Calculated properties

[r2SCAN] TcTe₂O₆ (I4cm, No. 108): V/N = 14.9 Å³ per atom